Simulation summary

According to rev-vdW-DF2, adsorbed H₂ on Al₃Sc(111) (mixed Al/Sc termination, N precoverage 13.8 nm⁻²) (in-plane cell area 1.16 nm²) (remark: the surface itself rearranges; the layer rearranges into a lower form than its reference; the layer is metastable) has a r(H–H) within the adsorbate of 0.75 Å.

At the rev-vdW-DF2 level, the surface reaction CH₃N(CH)CH₂_ads → CH₃N(CH)CH_ads + H_ads on IrAl(110), Al/Ir termination (remark: not checked against measurements) shows a surface reaction energy ΔE, each adsorbate in its own cell of -0.23 eV.

According to HISS, carbon replacing oxygen in monoclinic hafnium oxide (#14) (3-fold Hf-coordinated O site, mean distance 2.08 Å, total magnetic moment 0 μB for q = +2 and 1 μB for q = +1, metastable configuration for q = +2) (remark: one charge is never the lowest (negative U); the spin is unsure; a lower electronic state was found; such values missed their lab check) has an E(q = +2, R_eq of q = +1) − E(q = +2, R_eq of q = +2) of 1.33 eV, a mean number of phonons emitted (Huang–Rhys factor) on relaxing in charge state +2 from the charge +1 geometry of 32, an accepting-mode phonon energy ħΩ for charge state +2, along the +2/+1 configuration coordinate of 37 meV, an E(q = +1, R_eq of q = +2) − E(q = +1, R_eq of q = +1) of 1.31 eV, a mean number of phonons emitted (Huang–Rhys factor) on relaxing in charge state +1 from the charge +2 geometry of 33 and an accepting-mode phonon energy ħΩ for charge state +1, along the +2/+1 configuration coordinate of 35 meV.

At the rev-vdW-DF2 level, Ag_Ni in δ-Ni₂Si(100) (Ni-terminated, 3.8 Å below the surface) (axis convention b < a < c) (remark: this method missed its lab check on pure metals; the clean slab may be magnetic) shows a ΔE for host + Ag(s) → host with Ag replacing one Ni + Ni(s, ferromagnetic) of 1.94 eV.

According to r2SCAN meta-GGA, the complex formed by beryllium replacing gallium and the hydrogen interstitial in ZB gallium arsenide (charge 0, C3v symmetry, local vibrational mode: the highest of 4, mainly a stretch of As-H) (remark: rough, as the stretch pulls hard on its neighbours) has a vibrational frequency in the harmonic approximation of 2101 cm^-1, a harmonic frequency calculated in the 64-atom host supercell with one k-point of 2086 cm^-1 and a harmonic frequency with the defect's H replaced by D of 1494 cm^-1.

At the rev-vdW-DF2 level, the band of the bend of CH bonded to two C and Ru (mixed with the C-C stretch of CH bonded to two C and Ru; the highest in wavenumber of 7 such; one mode per cell) at the reacting site after the step aniline → NHPh* + H* (aniline dissociates at a bond to H) on bare Ru(0001) (1.0 nm² cell) (remark: not checked against measurements; the product may have lower forms) shows an IR intensity per cell from the dynamic dipole normal to the surface of 0.5 km/mol.

According to rev-vdW-DF2//r2SCAN+rVV10, the reaction Ru(tmm)(CO)3 → Ru(tmm)(CO)2* + CO* (Ru(tmm)(CO)3 = tricarbonyl(trimethylenemethane)ruthenium) at a full inhibitor layer of acetylacetone (enol) (bound by Hacac → C5H7O2* + ½ H2; 2.7 per nm²), less one molecule per cell, on clean (0001) surface of cobalt (A = 1.47 nm² per cell) (remark: not checked against measurements) has a ΔE, separated reactants → adsorbed products of -1.75 eV.

At the HISS level, interstitial Ag near the a-HfO₂/a-In₃GaZn₂O₈ interface (0.5 Å into the amorphous In3GaZn2O8 from interface 2, bonded to 4 O at charge +3, bonded to 3 O + 1 Zn at charge +1, Fermi level at the VBM of amorphous In3GaZn2O8, against fcc Ag) (remark: one site in one model; includes a wider rearrangement of the stack; a hybrid's energy for a metal is a doubtful reference; not checked against measurements) shows an E_form(q = +3) of -3.23 eV, an E_form(q = +2) of -2.23 eV and an E_form(q = +1) of -0.98 eV.

According to HSE06 hybrid DFT, In/Ta co-substituted Pca2₁ HfO₂ (In on 12.5% of cation sites, Ta on 12.5% of cation sites) (no applied stress, one SQS realization with cell contents Hf₂₄In₄Ta₄O₆₄) (remark: not checked against measurements) has a direction-averaged optical permittivity of 4.49.

At the HSE06 on r2SCAN+rVV10 geometries level, Pbcn-phase Hf₀.₅Zr₀.₅O₂ with Sn substituting 37.5% of the cations (no applied stress, one SQS realization with cell contents Sn₁₂Hf₁₀Zr₁₀O₆₄) (remark: not checked against measurements; the monoclinic phase is strongly distorted) shows a total energy difference with respect to the monoclinic polymorph of -30.2 meV per formula unit.

According to PBEsol (partly with r2SCAN force constants) + T-matrix and Boltzmann transport, tin replacing indium in bixbyite indium oxide (In(S₆) site, q = +1, without phonon-carrier scattering, n_def = 1e20 cm⁻³, T = 300 K, RTA) (remark: the same calculation in r2SCAN missed its lab check on dopants that give free carriers; the defect's scattering is probably a little low) has a phonon frequency at 50% cumulative lattice thermal conductivity of 1.5 THz and a mean free path below which phonons carry 50% of the heat of 120 nm.

At the HSE06 (partly with r2SCAN force constants) + T-matrix and Boltzmann transport level, selenium replacing oxygen in indium gallium zinc oxide (#160) (ordered structure, O site coordinated by 1 Ga and 3 Zn, neutral charge state, defect concentration 1×10²⁰ cm⁻³, 300 K, RTA) (remark: the same calculation in r2SCAN missed its lab check; the real, disordered material conducts heat much less well) shows a phonon frequency at 50% cumulative lattice thermal conductivity of 1.4 THz and a mean free path below which phonons carry 50% of the heat of 230 nm.

At the rev-vdW-DF2 level, the saddle-point configuration for an inward B hop at the Al-terminated Al₃Ta(110) surface (1.4 B/nm², most stable surface site ↔ most stable subsurface site within the top 2.15 Å) (remark: the saddle leads to a state with a displaced host atom) shows a height of B relative to the top atomic plane of the clean surface of -0.95 Å, a distance from the boron atom to its nearest aluminum neighbor of 2.11 Å, a distance from the boron atom to its nearest tantalum neighbor of 2.30 Å and a Bader charge of the boron atom of -2.84 e.

According to harmonic transition-state theory on rev-vdW-DF2, the conversion of adsorbed CH₂C(O)CHCHCHCH and adsorbed oxygen into adsorbed CHCHCHCHC(CH)O and adsorbed OH on Ir(211) (remark: this method missed its lab check on barriers; a much lower path may exist) has a lg(k_f/s⁻¹) at 200 °C, site-normalised, unit coverages of -4.7, a lg(k_f/s⁻¹) at 300 °C, site-normalised, unit coverages of -1.5, a lg(k_f/s⁻¹) at 400 °C, site-normalised, unit coverages of 0.7 and a log10 of the reverse rate coefficient in s⁻¹ per surface site at 300 °C, for unit coverages of the reacting species of -1.8.

At the ωB97M-V//ωB97X-D3(BJ) level, the gas-phase EI fragmentation TaH₂ + e⁻ → [TaH]⁺ + H + 2e⁻ (remark: not checked against measurements; a ground state's spin is unsure) shows a thermochemical threshold E_th(0 K) of 10.05 eV.

According to binary-encounter-Bethe (BEB) theory on Hartree-Fock orbitals with an ωB97M-V threshold, gaseous MoCl2(OMe) (name: dichloro(methoxo)molybdenum) (remark: not checked against measurements; Hartree-Fock's electronic state may differ from DFT's) has a peak electron-impact TICS of 14.3 Å² and an electron energy E_max at peak ionization cross section of 78 eV.